First-principles data

[DFT-r2SCAN] TlSeO4 (R32): distance to the next valence band = 0.39 eV
[r2SCAN+rVV10] Fr2O (R-3m): distance to the next valence band = 0.10 eV
[r2SCAN+rVV10] C34H28O2 (P-1): distance to the next valence band = 0.11 eV
[r2SCAN+rVV10] MgIn2Po4 (I-42m): distance to the next valence band = 0.00 eV
[r2SCAN+rVV10] CsRbBeCl4 (P21/m): distance to the next valence band = 0.00 eV
[r2SCAN+rVV10] Cs2RbTl3Br6 (C2/m): distance to the next valence band = 0.00 eV
[DFT-r2SCAN] CaY2F8 (Fmm2): distance to the next valence band = 0.04 eV
[DFT-r2SCAN] alpha-MgH2 (P42/mnm): distance to the next valence band = 0.75 eV
[DFT-r2SCAN] Ca4GeP4 (P42/nmc): distance to the next valence band = 0.00 eV
[DFT-r2SCAN] K2Al2As2O7 (P-3m1): distance to the next valence band = 0.00 eV
[DFT-r2SCAN] CaSnB12 (Fm-3m): distance to the next valence band = 1.25 eV
[DFT-r2SCAN] Bi4Mg(P2O7)4 (P1): distance to the next valence band = 0.11 eV
[r2SCAN+rVV10] GaGe3Cl7 (C2/m): distance to the next valence band = 0.30 eV
[r2SCAN+rVV10] Na4Sr3As4 (Immm): distance to the next valence band = 0.22 eV
[r2SCAN+rVV10] C12H18Cl4N2 (P-1): distance to the next valence band = 0.01 eV
[r2SCAN+rVV10] AgBiGe2Se6 (C2/c): distance to the next valence band = 0.21 eV